| crystal | system | method | remark | result |
|---|---|---|---|---|
| amorphous Ga-Zn oxide (Ga:Zn = 1:2) | Zn atom (bonded to 4 O; 3.43 Å from the defect) at interstitial H (charge +1; as a hydroxyl; nearest metals Zn at 2.2 Å, Ga at 2.5 Å, Zn at 2.5 Å, Zn at 2.9 Å and Ga at 3.0 Å) | HSE06 on r2SCAN geometries | such values missed their lab check; a learned potential made the glass | ⁶⁷Zn quadrupole coupling C_Q (eQV_zz/h) 29.3 MHz |
| amorphous In-Ga-Zn oxide (In:Ga:Zn = 4:1:1) | Zn atom (bonded to 4 O; 2.89 Å from the defect) at an O vacancy holding one H (charge -1; as H on metal; the missing O was bonded to 2 In, 1 Ga and 1 Zn; nearest metals In at 1.7 Å, Ga at 1.8 Å, Zn at 2.3 Å, In at 2.5 Å and Zn at 3.8 Å) | r²SCAN | such values missed their lab check; a learned potential made the glass; metals trap two of the electrons, and in HSE06 such forms are almost never as stable as charge +1 | ⁶⁷Zn quadrupole coupling C_Q (eQV_zz/h) -23.1 MHz; quadrupole asymmetry parameter η 0.69 |
| a-In-Zn-O (cation ratio In:Zn = 1:5) | Zn atom (bonded to 4 O and 1 H; to 4 O without the defect; 2.22 Å from the defect) at interstitial H (charge -1; as H on metal; nearest metals Zn at 1.7 Å, Zn at 1.8 Å, Zn at 2.2 Å, Zn at 2.7 Å and Zn at 2.7 Å) | HSE06 on r2SCAN geometries | such values missed their lab check; a learned potential made the glass; usually not the lowest form at this charge; the sign means little, as η is near 1 | ⁶⁷Zn quadrupole coupling C_Q (eQV_zz/h) 14.8 MHz |
| amorphous indium gallium zinc oxide with an atomic ratio of In:Ga:Zn = 3:1:1 | Zn atom (neighbours O at 2.11, 2.14, 2.15, 2.23 and 2.26 Å; H at 1.80 Å; nearest metal Zn at 3.10 Å; 1.8 Å from the defect) at an O vacancy holding one H (charge -1; as H on metal; the missing O was bonded to 2 In, 1 Ga and 1 Zn; nearest metals Zn at 2.0 Å, Ga at 2.1 Å, In at 2.3 Å, In at 2.5 Å and In at 3.2 Å) | r²SCAN | such values missed their lab check; a learned potential made the glass; it may ionize in a larger cell; metals trap two of the electrons, and in HSE06 such forms are almost never as stable as charge +1 | ⁶⁷Zn quadrupole coupling C_Q (eQV_zz/h) -7.9 MHz; quadrupole asymmetry parameter η 0.66 |